Computed values

| Compound | Space group | Case | Theory | Remark | Surface energy [J/m2] |
|---|---|---|---|---|---|
| Au₅Zn₄Ge | P4/mmm | (101) facet, 9.4 Å film | vdW-DF | doubtful: it includes the strain energy of another functional's geometry | 1.2 |